Calculated properties

At the r2SCAN on r2SCAN+rVV10 geometries level, one N2 molecule in CaMgSi$_{2}$O$_{6}$ glass (at one cell's bottleneck, in a ring of 2 Mg, 4 Si and 6 O atoms, centred 1.74 Å from the nearest atom of the undisturbed glass, closest contact N to Mg 2.38 Å) (remark: not checked against measurements; a learned potential made the glass; bonds of the glass change) shows an activation energy for permeation, from the gas phase to the top of the easiest path through the glass of 2.22 eV and an E$_{TS}$ − E$_{min}$ for diffusion (TS: highest point of the easiest path through the glass, min: lowest-energy site) of 1.78 eV.

At the r2SCAN-D4/SMD//B3LYP-D4 level, Si–Si bond scission by OH⁻ in water for the silicon model cluster Si(SiH$_{3}$)$_{2}$(OH)–SiH$_{3}$ (6 extra explicit H2O, [etchant] = 1 M, associative pathway) (remark: this method missed its lab check) shows a relative Gibbs energy of the post-reaction complex (25 °C, separated reactants as zero) of -89.1 kJ/mol.

At the rev-vdW-DF2 level, an ordered monolayer of the sulfonic acid C10H5F17O3S (R-SO3H → RSO3* + H*, R = 1H,1H,2H,2H-perfluorodecyl, H* on a surface anion) on clean rutile GeO$_{2}$ (110) surface (remark: not checked against measurements; sensitive to the slab's thickness; a small difference, which magnifies errors) shows a grafting energy per additional molecule between grafting densities of 2.24 and 2.80 nm⁻² (negative = favourable) of -2.8 eV and a grafting energy per additional molecule between grafting densities of 2.80 and 3.74 nm⁻² (negative = favourable) of -1.4 eV.

According to ωB97M-V/SMD//B3LYP-D4, INT1 of the H$_{3}$O⁺-assisted cleavage of the Si-N bond by H$_{3}$PO$_{4}$ in the Si₃N₄ cluster model Si(NH$_{2}$)$_{2}$(OH)-NH$_{2}$ in water (3 further explicit waters, etchant at 1 mol/L, its parts already together, associative path; at this point: adduct) has a Wiberg bond index (WBI) for the Si-N bond to the departing group of 0.45, an intrinsic atomic orbital partial charge on the central silicon atom of 1.80 e and an IAO partial charge of the leaving nitrogen atom of -0.76 e.

According to r2SCAN, a Bi substitutional on Ti (Bi$_{\mathrm{Ti}}$) in titanium silicide TiSi (space group No. 62) (element-rich limits at μ$_{i}$ = μ$_{i}$(pure element) or where a vacancy formation energy reaches zero, other compounds neglected) (remark: not checked against measurements) has a heat of solution of bulk bismuth at the Ti-rich limit of 6.15 eV and a heat of solution of bulk bismuth at the Si-rich limit of 4.54 eV.

According to a mean-field microkinetic model on optB88-vdW//rev-vdW-DF2 (worse than guessing on published processes), thermal ALD of Co on Co(0001) from CoH(PF3)4, then chd (doses: 10 Pa for 2 s then 100 Pa for 10 s, with 5 s purges, chd: 1,3-cyclohexadiene) (remark: this model missed its lab check; unlimited, CVD-like growth from an endless supply of gas, with solid C favoured; not yet steady) has a net GPC (Co, 100 °C) of 1.6 atoms/nm².

According to optB88-vdW//rev-vdW-DF2, RuCl2(CO)3 adsorbed on the Ru/Si-terminated (110) facet of RuSi with CsCl-type structure at an I precoverage of 4.1 per nm² (lateral cell area: 0.97 nm²) (remark: the same calculation in rev-vdW-DF2 missed its lab check on clean surfaces; it binds differently on the clean surface) has a change in E$_{ads}$ with respect to the pristine surface (positive = less strongly bound) of 1.15 eV.

At the r2SCAN on HSE06 geometries level, the Y–Ta complex (Y$_{\mathrm{Hf}}$–Ta$_{\mathrm{Hf}}$) in monoclinic HfO$_{2}$ (charge -1, spin 1/2, about C1 symmetry, nucleus: Ta with 7 O at 2.00 to 2.24 Å, part of the defect and with the most spin) shows an atomic spin population (Voronoi partitioning) of 0.639 electrons.

According to r2SCAN, Bi at the coincidence interface of Cu(111) with N-terminated wurtzite AlN(000-1) (one solute atom per 0.72 nm², matched at 13:9 surface cells, rotated by 13.9°, AlN strained by -2.2% and -2.2%) (remark: not checked against measurements; an idealized interface, with no sites tried inside the AlN; the cell's two interfaces act on each other across the thin layer; may depend strongly on the coverage; the fracture surfaces are metastable; the conductor would break within itself first) has a surface segregation energy, substitutional solute in bulk Cu to the Cu fracture surface, negative if bound of -3.55 eV.

According to DD-r2SCAN, the Se–N complex (Se$_{\mathrm{Si}}$–N$_{\mathrm{Si}}$) in diamond cubic Si (space group No. 227) (ground-state configuration in each charge state) has a lowest eigenvalue of the elastic dipole tensor in charge state 0 (positive for lattice expansion) of -17.3 eV, an intermediate principal elastic dipole component, charge 0 (sign convention: positive = expansive) of -17.3 eV and a largest eigenvalue of the defect force-dipole tensor at charge 0 (positive when the defect expands the lattice) of 1.6 eV.

At the HSE06 level, an As vacancy near the interface of pseudomorphic In0.5Al0.5As on In0.5Ga0.5As(001) (0.7 Å into the In0.5Ga0.5As from interface 1, at a site bonded to 1 Al + 1 Ga + 2 In) (remark: one site in one model) shows a net spin magnetic moment in charge state -1 of 0.00 μB and a shortest distance between neighbouring atoms across the vacancy, Ga-In, charge state -1 of 2.84 Å.

According to LAK on r2SCAN geometries, an O atom (bonded to 3 In and 1 Zn; 2.70 Å from the defect) at an O vacancy holding one H (charge -1; as H on metal; the missing O was bonded to 4 In; nearest metals In at 2.1 Å, In at 2.1 Å, In at 2.5 Å, In at 2.6 Å and In at 2.8 Å) in In-Ga-Zn oxide (amorphous, 3:1:1 metal atomic ratio) (remark: such values missed their lab check; a learned potential made the glass; it may ionize in a larger cell; metals trap two of the electrons, and in HSE06 such forms are almost never as stable as charge +1) has a NQCC C_Q for ¹⁷O of 2.20 MHz.